First-principles data

bare (100)-oriented copper surface, ordered monolayer of the thiol C6H6S (R-SH → RS* + ½ H2, R = phenyl), surface density 5.26 molecules per nm², 2 in each cell / rev-vdW-DF2 (remark: not checked against measurements) / bare-substrate work function 4.81 eV